First-principles data

According to r²SCAN molecular dynamics, the recoil ejection of HfF from the surface of initially bare monoclinic HfO2(-111), then modified (O replaced by 2 F: 5.3 per nm²) (kick along the outward normal to the group HfF as a whole, which has 3 Hf-O and 4 Hf-F bonds to the surface and whose Hf lies 1.86 Å below the highest atom, 1.31 nm² cell at 0 K) (remark: not checked against measurements) has a residual outward E<sub>trans</sub> of escaped HfF<sub>3</sub>O (est., E<sub>recoil</sub> = 29.27 eV) of 9.41 eV.